Calculated properties

Q: What does HSE06+D3(BJ) give for Zr3TaTe8 (R-3m)?
A: The computed band-gap energy is 0.00 eV.

Task: estimate the HSE06 hybrid DFT result for tetragonal silver mercury aluminum sulfide (AgHg2AlS4) (I-42m).
Answer: computed band-gap energy 1.58 eV

Q: What does DFT-LDA give for the (010) face of monoclinic CuAlSSe (Cc) (thickness t = 11.5 Å)?
A: The computed band-gap energy is 1.66 eV.

Q: What does DFT (PBEsol) give for the (100) face of tetragonal Ta8Mo intermetallic (I4/mmm) (thickness t = 14.7 Å)?
A: The computed band-gap energy is 0.00 eV.